DFT (r2SCAN) run on epsilon-TaN in #189 finished: density of states N(E) averaged over approximately E_F ± 0.2 eV = 0.087 states/eV per atom
DFT-PBEsol run on MoReS4 in Cm finished: density of states N(E) averaged over approximately E_F ± 0.2 eV = 0.432 states/eV per atom